Simulation summary

Task: estimate the HSE06 result for a (010)-oriented surface of ordered Mg₀.₅Cd₀.₅Se (Cm) (t_film = 4.3 Å).
Answer: electron affinity (EA) 3.32 eV

Q: What does MVS give for a (11-20)-oriented surface of CaCu₃ (R-3m) (t_film = 4.1 Å) (remark: doubtful)?
A: The electronic DOS in a window of about ±0.2 eV centered on the Fermi energy is 0.344 states/eV per atom.

Task: estimate the r²SCAN result for the (100) surface of Mg2ZnO3 (P4/nmm) (9.0 Å film).
Answer: E_vac − E_VBM 4.64 eV

Q: What does HSEsol give for the (010) surface of Li2TiO3 (C2/c) (12.8 Å film)?
A: The electron affinity (EA) is 4.03 eV.

Q: What does PBEsol give for Ti₂Te (C2/m)?
A: The heat of formation is -0.53 eV atom⁻¹.

Q: What does SevenNet-0 (machine-learned potential) give for Co₂NiGa₃ (P-3m1)?
A: The heat of formation is -0.33 eV atom⁻¹.

Task: estimate the r2SCAN+rVV10 result for BiFeAl₂O₆ (R3) (remark: not the ground state).
Answer: calculated maximum gap around the Fermi energy 1.396 eV and calculated electronic gap between occupied and empty levels 1.396 eV

Q: What does PET-OMat-S+D3(BJ) (machine-learned potential) give for a neutral Ga-on-Al antisite (next to 4 Al, 4 Ga and 4 Nb) in Nb2Ga3Al3 (P-4m2) (32-atom cell, from the pure elements)?
A: The formation energy E_f is 0.20 eV.

Task: estimate the PBEsol result for a (100)-oriented surface of FePt₂Ga (I4/mmm) (t_film = 3.9 Å).
Answer: average nearest-neighbor distance 2.575 Å, separation of the film's two opposite outermost atomic planes 2.153 Å and separation of the closest pair of atoms 2.559 Å

Task: estimate the MACE-MPA-0 (machine-learned potential) result for the (100) surface of CeCuOS (P4/nmm) (3.8 Å film).
Answer: surface energy per unit area 0.60 J/m2

Task: estimate the LDA result for the neutral Mg vacancy (VMg) in MgY₂ZrO₆ (P2₁/c) (40-site supercell).
Answer: total spin moment ms of the cell 1.967 Bohr magnetons and maximum atom-resolved spin moment 0.228 Bohr magnetons

Q: What does LDA give for a (100)-oriented surface of Zr₂Te (C2/m) (t_film = 15.2 Å) (remark: doubtful: it includes the strain energy of another functional's geometry)?
A: The surface energy per unit area is 0.92 J/m2.

Q: What does HSEsol+SOC give for a (11-20)-oriented surface of InGa₃PAs₃ (R3m) (t_film = 4.0 Å)?
A: The calculated band-gap energy is 2.27 eV.

Task: estimate the HSE06 result for a (11-20)-oriented surface of Ti₂VMoC₄ (R3m) (t_film = 6.0 Å) (remark: doubtful: it includes the strain energy of another functional's geometry).
Answer: surface energy per unit area 3.23 J/m2

Q: What does HSE06 give for a (001) thin film of FeAs (≈9-Å-thick layer) (remark: not the ground state)?
A: The calculated band-gap energy is 0.00 eV.

Q: What does PBEsol+DMFT give for VAs₄ (C2/c)?
A: The largest screened d-shell local moment in the paramagnetic phase is 0.883 Bohr magnetons, the largest unscreened (instantaneous) d-shell local moment is 2.101 Bohr magnetons and the effective mass enhancement is 1.927.

Q: What does r2SCAN+D3(BJ)-ATM+SOC give for Ga-site Al (AlGa) in LaRh₂GaGe (I4mm) (1/5 substitution)?
A: The substitution energy E_sub is -0.10 eV.

Task: estimate the vdW-DF3-opt1 result for a (001)-oriented surface of CsF₂ (I4/mmm) (t_film = 7.1 Å) (remark: doubtful: it includes the strain energy of another functional's geometry).
Answer: surface energy per unit area 0.38 J/m2

Task: estimate the HSE06 result for Lu12AsPS8 (Amm2).
Answer: calculated band-gap energy 0.00 eV

Task: estimate the HSE06 result for a (010)-oriented surface of GaAl₄As₂Sb₃ (Cm) (t_film = 4.2 Å).
Answer: surface energy per unit area 0.53 J/m2

Task: estimate the PBEsol result for the (001) surface of Ti5C4O (Immm) (22.8 Å film).
Answer: E_vac − EF 3.59 eV

Q: What does LDA give for Ba₂MgAl₃Ge₄ (C222)?
A: The electronic DOS in a window of about ±0.4 eV centered on the Fermi energy is 0.300 states/eV per atom.

Task: estimate the rSCAN result for Zr₃Pd₄Sb₂As₂ (I-42m) (remark: doubtful: it includes the strain energy of another functional's geometry).
Answer: heat of formation -0.80 eV atom⁻¹

Task: estimate the SOGGA11 result for the neutral Sr vacancy (VSr) (next to 1 Au, 8 Sn and 5 Sr) in Sr₅Au₂Sn₅ (C2/m) (36-atom host supercell, chemical potentials taken from the elemental phases) (remark: doubtful: it includes the strain energy of another functional's geometry).
Answer: formation energy E_f 1.99 eV